rev-vdW-DF2 run on BHI/Mo(110) (remark: some starts fell apart, so it may be short-lived) finished: total net Bader charge summed over the adsorbate atoms = -0.72 e, adsorption-induced work function shift Δφ for a surface area of 1.12 nm² per adsorbate = -0.23 eV, maximum harmonic vibrational wavenumber of the adsorbate = 2066 1/cm
rev-vdW-DF2 run on Ru(0001)-adsorbed BHN(C(CH3)(NCH3))(CH3) finished: total net Bader charge summed over the adsorbate atoms = -0.49 e, adsorption-induced work function shift Δφ for a surface area of 1.02 nm² per adsorbate = -1.21 eV, maximum harmonic vibrational wavenumber of the adsorbate = 3031 1/cm
r2SCAN+rVV10 run on H2 adsorbed on the α-cristobalite SiO2 (101) surface (4.9 single silanols nm⁻²), molecular adsorption, coverage 0.61 nm⁻² finished: q_ads (Bader, net) = 0.00 e, adsorption-induced vacuum level shift = -0.02 eV